According to r2SCAN+rVV10, the band of the O-H stretch of weakly hydrogen-bonded OH bonded to Si (one mode per cell) at the reacting site before the step O-H* + RuCp2 → O-Ru(C5H5)* + CpH on (101)-oriented alpha-cristobalite SiO2 with 4.9 Q3 Si-OH surface sites per nm² (1.6 nm² per periodic cell) has a mean length of the stretching bonds of 0.968 Å, a Cartesian force constant between the bond's two atoms (along the bond) of 47.1 eV/Å² and a hydrogen-bond length from H to O of 2.30 Å. At the HSE06-D3(BJ) level, the band of the antisymmetric N-H stretch of weakly hydrogen-bonded NH2 bonded to Al (6 modes per cell) at the reacting site before the step N-H* + HfCl4 → N-HfCl3* + HCl on (10-10) surface of AlN with one NH2 group bonded to each outermost aluminum and one hydrogen atom to each outermost nitrogen (0.9 nm² per periodic cell) shows a mean length of the stretching bonds of 1.011 Å.